DFT results

Q: What does MACE-MPA-0 (machine-learned potential) give for Ni2InSb (Pmma)?
A: The E_f is -0.2 eV/atom.